CaPtZn₄ (#216) by r²SCAN → field gradient Vzz (Ca) 0.00 ×10²¹ V/m², field gradient Vzz (Pt) 0.00 ×10²¹ V/m², field gradient Vzz (Zn) -2.21 ×10²¹ V/m², field gradient's asymmetry (Zn) 0.00, quadrupole coupling size (Zn) 6.51 MHz, highest NQR line (Zn) 1.95 MHz
CdHLaSn (#129) by r²SCAN → field gradient Vzz (Sn) 6.88 ×10²¹ V/m², field gradient's asymmetry (Sn) 0.00, field gradient Vzz (H) -0.14 ×10²¹ V/m², field gradient's asymmetry (H) 0.00, quadrupole coupling size (H) 0.0095 MHz, highest NQR line (H) 0.0072 MHz
Ca₆Mg₅Sn (#65) by r²SCAN → field gradient Vzz (Sn) -2.64 ×10²¹ V/m², field gradient's asymmetry (Sn) 0.09
Tl5AsSe (P21/m) by r2SCAN+rVV10 → field gradient Vzz (As) -4.04 ×10²¹ V/m², field gradient's asymmetry (As) 0.39, quadrupole coupling size (As) 30.4 MHz, highest NQR line (As) 15.6 MHz, field gradient Vzz (Se) -3.55 ×10²¹ V/m², field gradient's asymmetry (Se) 0.80
NiF3 (C2/m) by r2SCAN+U+rVV10 → field gradient Vzz (Ni) -10.9 ×10²¹ V/m², field gradient's asymmetry (Ni) 0.07, quadrupole coupling size (Ni) 42.5 MHz, highest NQR line (Ni) 21.3 MHz
Am₅O₁₂Ta₂ (#12) by r²SCAN → field gradient Vzz (Ta) -30.2 ×10²¹ V/m², field gradient's asymmetry (Ta) 0.69, quadrupole coupling size (Ta) 2311 MHz, highest NQR line (Ta) 470 MHz
Ga₃Ni₄Ti₂ (#12) by r²SCAN → field gradient Vzz (Ti) 2.71 ×10²¹ V/m², field gradient's asymmetry (Ti) 0.25, quadrupole coupling size (Ti) 16.2 MHz, highest NQR line (Ti) 3.45 MHz
Cl₃Cs₂K (#164) by r2SCAN+rVV10 → field gradient Vzz (Cs) -4.18 ×10²¹ V/m², field gradient's asymmetry (Cs) 0.00, quadrupole coupling size (Cs) 0.347 MHz, highest NQR line (Cs) 0.074 MHz, field gradient Vzz (K) 1.02 ×10²¹ V/m², field gradient's asymmetry (K) 0.00
ordered Hf₀.₇₅Ti₀.₂₅N (#221) by r²SCAN → field gradient Vzz (Hf) 1.17 ×10²¹ V/m², field gradient's asymmetry (Hf) 0.00, quadrupole coupling size (Hf) 95.3 MHz, highest NQR line (Hf) 20.4 MHz
CuGa₃Ni₄Y₂ (#115) by r²SCAN → field gradient Vzz (Y) 3.23 ×10²¹ V/m², field gradient's asymmetry (Y) 0.17, field gradient Vzz (Cu) -1.48 ×10²¹ V/m², field gradient's asymmetry (Cu) 0.00, quadrupole coupling size (Cu) 7.90 MHz, highest NQR line (Cu) 3.95 MHz
Cs3VCl7 (P4/mbm) by r2SCAN+U+rVV10 → field gradient Vzz (V) 10.3 ×10²¹ V/m², field gradient's asymmetry (V) 0.01, quadrupole coupling size (V) 12.9 MHz, highest NQR line (V) 2.77 MHz
C16H10ClNO2 (P-1) by r2SCAN+rVV10 → field gradient Vzz (N) -6.24 ×10²¹ V/m², field gradient's asymmetry (N) 0.37, quadrupole coupling size (N) 3.08 MHz, highest NQR line (N) 2.60 MHz, field gradient Vzz (Cl) 34.4 ×10²¹ V/m², field gradient's asymmetry (Cl) 0.14
CsGdO₂ (#166) by r²SCAN → field gradient Vzz (Cs) -23.5 ×10²¹ V/m², field gradient's asymmetry (Cs) 0.00, quadrupole coupling size (Cs) 1.95 MHz, highest NQR line (Cs) 0.417 MHz, field gradient Vzz (Gd) 21.1 ×10²¹ V/m², field gradient's asymmetry (Gd) 0.00
AlAu₆Ba₂Bi (#166) by r²SCAN → field gradient Vzz (Bi) 45.6 ×10²¹ V/m², field gradient's asymmetry (Bi) 0.00, quadrupole coupling size (Bi) 465 MHz, highest NQR line (Bi) 77.5 MHz
Br₆NaPuTl (#163) by r2SCAN+U → field gradient Vzz (Br) 12.6 ×10²¹ V/m², field gradient's asymmetry (Br) 0.55, quadrupole coupling size (Br) 94.1 MHz, highest NQR line (Br) 49.4 MHz
Lu₃O₇Ru (#38) by r²SCAN → field gradient Vzz (Ru) 6.00 ×10²¹ V/m², field gradient's asymmetry (Ru) 0.27, quadrupole coupling size (Ru) 66.7 MHz, highest NQR line (Ru) 19.7 MHz